Calculated properties

Crystal  Symmetry  Case  Functional  Remark  Result  observed
Li$_{3}$InAs$_{2}$Mo$_{2}$O$_{14}$  P-1, #2  -  MACE-MPA-0 (machine-learned potential)  -  lowest zone-center optical phonon frequency (negative if imaginary) 61.80 cm^-1  -
C15 CaPd2  Fd-3m  -  r²SCAN  -  lowest zone-center optical phonon frequency (negative if imaginary) 67.51 cm^-1  -
Ti$_{4}$C$_{3}$N  Pm-3m, #221  -  GGA-PBEsol  -  lowest zone-center optical phonon frequency (negative if imaginary) 296.4 cm^-1  -
Ba$_{2}$ZrPbO$_{6}$  Fm-3m, #225  (111) biaxial strain, ε = +1%  GGA-PBEsol  -  lowest zone-center optical phonon frequency (negative if imaginary) -103.4 cm^-1; mean clamped-ion dielectric constant 5.238; long-wavelength refractive index n$_{∞}$ averaged over polarisation directions 2.289; Δn (n$_{e}$ − n$_{o}$) -0.014  -
β-molybdenum disilicide  -  (0001) biaxial strain, ε = +3%  r²SCAN  -  lowest zone-center optical phonon frequency (negative if imaginary) 193.4 cm^-1  -
RuIrCuAl  P4mm, #99  -  GGA-PBEsol  -  lowest zone-center optical phonon frequency (negative if imaginary) 155.4 cm^-1  -
In$_{4}$GaAlN$_{6}$  P3m1, #156  -  PET-OMat-S (machine-learned potential)  -  lowest zone-center optical phonon frequency (negative if imaginary) 52.54 cm^-1  -
OsAl$_{2}$  I4/mmm, #139  (001) biaxial strain, ε = -1.6%  GGA-PBE  -  lowest zone-center optical phonon frequency (negative if imaginary) 253.5 cm^-1  -
ThIr2Si2  P4/nmm  +3% biaxial strain in the (001) plane, other dimensions held  r²SCAN  -  lowest zone-center optical phonon frequency (negative if imaginary) 63.79 cm^-1  -
ZrSi$_{3}$C$_{4}$  P3m1, #156  -  MACE-MPA-0 (machine-learned potential)  -  lowest zone-center optical phonon frequency (negative if imaginary) 10.16 cm^-1  -
CaF2-type cobalt disilicide  -  uniaxial strain ∥ [110]: +3%, transverse dimensions constant  MACE-MPA-0 (machine-learned potential)  -  lowest zone-center optical phonon frequency (negative if imaginary) 282.0 cm^-1  -
Ba10InAl10Sb  Pmm2  -  MACE-MPA-0 (machine-learned potential)  -  lowest zone-center optical phonon frequency (negative if imaginary) 32.97 cm^-1  -
Hf$_{2}$Si$_{3}$C$_{5}$  P3m1, #156  -  PET-OMAD-S+D3(BJ) (machine-learned potential)  -  lowest zone-center optical phonon frequency (negative if imaginary) 24.38 cm^-1  -
Ge3Si  P2/m  -  PET-OMat-S (machine-learned potential)  -  lowest zone-center optical phonon frequency (negative if imaginary) 51.88 cm^-1  -
RbCuMgF$_{4}$  P4/mmm, #123  -  GGA-PBEsol  -  lowest zone-center optical phonon frequency (negative if imaginary) -56.60 cm^-1  -
Si$_{8}$C$_{7}$Ge  Pm, #6  -  PET-OMAD-S (machine-learned potential)  -  lowest zone-center optical phonon frequency (negative if imaginary) 122.9 cm^-1  -
Cu3Au-type PaIr$_{3}$  -  (001) biaxial strain, ε$_{∥}$ = +2.4%, ε$_{⊥}$ = 0  GGA-PBEsol  -  lowest zone-center optical phonon frequency (negative if imaginary) 114.7 cm^-1  -
TaNbS$_{4}$  P-6m2, #187  (0001) biaxial strain, ε = +2.4%  rVV10  -  lowest zone-center optical phonon frequency (negative if imaginary) 29.56 cm^-1  -
GaAlNP  P3m1, #156  (0001) biaxial strain, ε = -2%  PET-OMAD-S+D3(BJ) (machine-learned potential)  -  lowest zone-center optical phonon frequency (negative if imaginary) 129.5 cm^-1  -
α-NaFeO2-type SrHfN$_{2}$  -  -  AM05  -  lowest zone-center optical phonon frequency (negative if imaginary) 92.90 cm^-1  -
Pb$_{2}$ZrSnO$_{6}$  Amm2, #38  -  MACE-MPA-0 (machine-learned potential)  -  lowest zone-center optical phonon frequency (negative if imaginary) -73.35 cm^-1  -
2H delafossite copper indium oxide  -  +1.2% shear, axes [11-20] and [0001]  vdW-DF-cx  -  lowest zone-center optical phonon frequency (negative if imaginary) 33.58 cm^-1  -
SrMn4O8  R-3m  -  SevenNet-l3i5 (machine-learned potential)  -  lowest zone-center optical phonon frequency (negative if imaginary) 80.01 cm^-1  -
CaCdFe4O8  R3m  -  PET-OMat-S (machine-learned potential)  -  lowest zone-center optical phonon frequency (negative if imaginary) 110.9 cm^-1  -
TaMo  Cmmm  +2.4% shear strain between [100] and [010]  EAM (force field)  -  lowest zone-center optical phonon frequency (negative if imaginary) 120.5 cm^-1  -
Tl$_{3}$SbO$_{3}$  R3m, #160  -  GGA-PBE  -  lowest zone-center optical phonon frequency (negative if imaginary) -65.76 cm^-1; mean clamped-ion dielectric constant 6.730; long-wavelength refractive index n$_{∞}$ averaged over polarisation directions 2.594  -
Bi$_{2}$Te$_{2}$Se  -  freestanding sheet, biaxially strained in plane by +2%  GGA-PBE  -  lowest zone-center optical phonon frequency (negative if imaginary) 33.55 cm^-1  -
Mg$_{2}$Pd  P6$_{2}$22, #180  -  EAM (force field)  doubtful: it relaxed to a cell whose proportions differ from the given one's by over 8%  lowest zone-center optical phonon frequency (negative if imaginary) 17.05 cm^-1  -
WMoS4  P-6m2  -3% biaxial strain in the (0001) plane  PBE+D3(BJ)  -  lowest zone-center optical phonon frequency (negative if imaginary) 34.81 cm^-1; mean clamped-ion dielectric constant 12.08  -
hafnium silicate  Cmmm, #65  -  GGA-PBEsol  -  lowest zone-center optical phonon frequency (negative if imaginary) 141.8 cm^-1; mean clamped-ion dielectric constant 4.319; long-wavelength refractive index n$_{∞}$ averaged over polarisation directions 2.078  HfSiO4 (phase not stated): electronic permittivity 3.8
MgGeN2  R3m  -  LDA  -  lowest zone-center optical phonon frequency (negative if imaginary) 153.6 cm^-1  -
ZrOSe  F-43m, #216  -  GGA-PBE  -  lowest zone-center optical phonon frequency (negative if imaginary) -127.5 cm^-1  -